Compound & Symmetry & Theory & V/N [Å³ per atom] \\
\hline
CaIn & I4/mmm & r2SCAN meta-GGA & 28.1 \\